{"compound": "cubic Mn2Co21B6", "space_group": "#225", "system": "+1.5% biaxial strain in the (001) plane, other dimensions held", "method": "PBEsol", "average DOS within approximately ±0.4 eV of the Fermi level [states/eV per atom]": 1.234, "degree of spin polarisation around EF [%]": -25.72, "largest atomic spin magnetic moment [μ_B]": 2.572, "strain-induced change in total energy [meV/atom]": 7.150, "average in-plane stress (σxx + σyy)/2 (tensile > 0) [GPa]": 7.720}